First-principles data

formula	theory	CBO (second layer relative to the first layer) [eV]	VBO (first layer relative to the second layer) [eV]	computed band gap of the first layer [eV]	computed band gap of the second layer [eV]	experiment
CdMgS (18.75% Cd)/HgMgS (6.25% Hg) interface, (001) orientation, at the in-plane lattice constant of Hg0.3125Mg0.6875S	HSE06 with spin–orbit coupling	-0.0880	-0.0228	3.86	3.75	-
AlAsP (50% P)/InGaP (6.25% In) interface, (001) orientation, at the in-plane lattice constant of GaAs	HSE06 with spin–orbit coupling	0.184	-0.438	1.92	1.67	-
GaSb/AlSb interface, (110) orientation, at the in-plane lattice constant of In0.85Ga0.15As	HSE06 with spin–orbit coupling	0.0630	0.417	0.654	1.13	the interface of GaSb with AlSb: conduction band offset 0.487 eV (AlSb's edge is the higher, 300 K), valence band offset 0.4 eV (in size)
GaAs/In0.1875Al0.3125Ga0.5As0.625P0.375 on GaAs(001)	HSE06 with spin–orbit coupling	0.305	0.326	1.30	1.93	-